Simulation summary

Compound  Symmetry  Functional  Real part of the dielectric function at 633 nm  Im(ε) at 633 nm
Nb6InSi  Pm-3  r2SCAN meta-GGA  2.1  24
Y3Ga8  C2/m  r2SCAN meta-GGA  7.0  26
V2MoB4  Immm  r2SCAN meta-GGA  -1.5  19
Pd3PtBi4  Cm  r2SCAN meta-GGA  -8.6  28